{"formula": "a free-standing (010) film of 6 cation layers cut from monoclinic (P21/c) ZrO2", "case": "with 4 H2O taken up on each face per 27 Å² cell", "xc": "one-shot HSE06 on r2SCAN+rVV10 orbitals and geometries", "remark": "not checked against measurements; some molecules are loosely bound and turn easily; sensitive to the arrangement of H", "ionisation potential shift relative to the clean slab (measured from the bulk valence band maximum, averaged over the two faces) [eV]": -1.22}
{"formula": "a free-standing (010) film of 6 cation layers cut from monoclinic (P21/c) HfO2", "case": "with 1 H2O taken up on each face per 26 Å² cell", "xc": "one-shot HSE06 on r2SCAN+rVV10 orbitals and geometries", "remark": "not checked against measurements; sensitive to the arrangement of H", "ionisation potential shift relative to the clean slab (measured from the bulk valence band maximum, averaged over the two faces) [eV]": -1.30}
{"formula": "a free-standing (001) film of 10 cation layers cut from rutile (P42/mnm) TiO2", "case": "2×2 cell, with 4 × (O replaced by NH) on each face per 84 Å² cell", "xc": "one-shot HSE06 on r2SCAN+rVV10 orbitals and geometries", "remark": "not checked against measurements; sensitive to the arrangement of H", "ionisation potential shift relative to the clean slab (measured from the bulk valence band maximum, averaged over the two faces) [eV]": -0.32}
{"formula": "free-standing (-101) slab of monoclinic (P21/c) Hf0.5Zr0.5O2 with 8 cation layers", "case": "Hf and Zr in alternate planes, with 1 HCl taken up on each face per 35 Å² cell", "xc": "one-shot HSE06 on r2SCAN+rVV10 orbitals and geometries", "remark": "not checked against measurements; sensitive to the arrangement of H", "ionisation potential shift relative to the clean slab (measured from the bulk valence band maximum, averaged over the two faces) [eV]": 1.41}